Calculated properties

Crystal	Space group	Theory	Result
ZnH2SBr2	Cmc21	r2SCAN+rVV10	nearest neighbours (H–S) 1.39 Å; nearest neighbours (H–Br) 2.29 Å; nearest neighbours (Zn–Br) 2.31 Å
La3AgZn2	P4/mmm	r2SCAN meta-GGA	resistivity times mean free path along worst axis 20.4 ×10⁻¹⁶ Ω m²; spin polarisation of current -10 %
Ni2ScTaO6	R3	r2SCAN+U	hole mass (in the ab plane) 4.4 m_e; hole mass (along c) 2.9 m_e
C4H8BF4LiO	P21/c	r2SCAN+rVV10	energy above hull 101 meV/atom; cohesive energy 4.54 eV/atom; density 1.62 g/cm³
Ba5BiSbO2	P4/mmm	r2SCAN+rVV10 shifted to the HSE06 gap	refractive index at long wavelengths 2.79; electronic permittivity 7.79; refractive index at 589 nm 3.00; birefringence at long wavelengths 0.209; birefringence at 589 nm 0.084; onset of direct absorption at 1 per μm 1.05 eV
Ba2OS	R-3m	r2SCAN+rVV10	calculated least direct gap 2.43 eV
Ca4Ag5Zn2	P2/m	r2SCAN meta-GGA	interband ε2 (0.5 eV) 92; interband ε2 (0.75 eV) 43; interband ε2 (1 eV) 25; interband ε2 (1.25 eV) 21; interband ε2 (1.5 eV) 15; interband ε2 (2 eV) 10
Sc2Pt4AlGe	Amm2	r2SCAN meta-GGA	elastic constant (C44) 93.1 GPa; elastic constant (C55) 60.8 GPa; elastic constant (C66) 74.8 GPa
Pr3IrO7	Cmcm	r2SCAN meta-GGA	largest spin moment within a sphere without 4f moments 0.83 μB; best other order less best altermagnet -3.2 meV per magnetic atom
K3AcNb2O8	P-3m1	r2SCAN meta-GGA	formation energy -2.78 eV per atom
Rh5GaB2	Immm	r2SCAN meta-GGA	mean Bader charge (Rh) -0.18 e; mean Bader charge (Ga) 0.52 e; mean Bader charge (B) 0.20 e
Cr2MnFeN	P4/mmm	r2SCAN meta-GGA	elastic constant (C11) 305 GPa; elastic constant (C12) 83.9 GPa; elastic constant (C13) 48.2 GPa; elastic constant (C33) 279 GPa; elastic constant (C44) 91.7 GPa; elastic constant (C66) 127 GPa
C12H9BrN2O	P-1	r2SCAN+rVV10	mean Bader basin volume (C) 9.9 Å³; mean Bader basin volume (H) 5.9 Å³; mean Bader basin volume (O) 17.0 Å³; mean Bader basin volume (N) 14.0 Å³; mean Bader basin volume (Br) 37.5 Å³
Li2SeO4·H2O	P21	r2SCAN shifted to the HSE06 gap	refractive index at long wavelengths 1.56; electronic permittivity 2.43; refractive index at 589 nm 1.57; birefringence at long wavelengths 0.019; birefringence at 589 nm 0.020; Abbe number 61
MgTi2Ni3	P4/mmm	r2SCAN meta-GGA	magnetic moment 0.00 μB per atom
KTl2TiBr6	P-1	r2SCAN+U+rVV10	mean spins with what they induce (Ti) 1 μB
Eu3(BO3)2F3	C2/c	r2SCAN meta-GGA	effective density of valence states at 300 K 1.5e+21 per cm³; distance to the next valence band of its spin 0.00 eV; distance to the valence top of the other spin 0.36 eV
FrK4H5	C2/m	r2SCAN+rVV10 shifted to the HSE06 gap	refractive index at long wavelengths 1.65; electronic permittivity 2.73; refractive index at 589 nm 1.70; birefringence at long wavelengths 0.005; birefringence at 589 nm 0.007; Abbe number 16
Pt2Cu3Au	P4/mmm	r2SCAN meta-GGA	interband ε2 (3 eV) 11; interband ε2 (5 eV) 5.2
BaCaZnBi2	Cmc21	r2SCAN+rVV10 shifted to the HSE06 gap	refractive index at 589 nm (along a) 4.85; refractive index at 589 nm (along b) 4.51; refractive index at 589 nm (along c) 5.15
Sr2BiInSe5	Cmc21	r2SCAN+rVV10	nearest neighbours (In–Se) 2.53 Å; nearest neighbours (Bi–Se) 2.74 Å; nearest neighbours (Sr–Se) 3.15 Å
Fr2SrTa2O7	I4/mmm	r2SCAN meta-GGA	field gradient Vzz (Fr) 26.1 ×10²¹ V/m²; field gradient's asymmetry (Fr) 0.00; field gradient Vzz (Sr) 0.27 ×10²¹ V/m²; field gradient's asymmetry (Sr) 0.00; quadrupole coupling size (Sr) 2.01 MHz; highest NQR line (Sr) 0.334 MHz
Fe15Ir	Pm-3m	r2SCAN meta-GGA	wavelength (dip in reflectance) 390 nm; reflectance (dip in reflectance) 47 %
SrRuGe3	P63/mmc	r2SCAN meta-GGA	plasma frequency 1.47 eV; rms Fermi velocity 3.02 ×10⁵ m/s; resistivity times mean free path 76.0 ×10⁻¹⁶ Ω m²; lowest plasma frequency 1.38 eV; highest plasma frequency 1.51 eV; resistivity times mean free path along best axis 72.0 ×10⁻¹⁶ Ω m²